Simulation summary

[PET-OMat-S+D3(BJ) (machine-learned potential)] ordered GaTe0.75Se0.25 (P3m1), P = 1.5 GPa (remark: without LO-TO splitting): top optical phonon = 289 cm⁻¹
[rVV10] B2 RhAl (Pm-3m) (remark: without LO-TO splitting): top optical phonon = 276 cm⁻¹
[optB88-vdW] L10 VPt, +2% uniaxial deformation along [001], cell otherwise fixed (remark: without LO-TO splitting): top optical phonon = 205 cm⁻¹
[PBEsol] Al5P3BiSb (R3m) (remark: without LO-TO splitting): top optical phonon = 433 cm⁻¹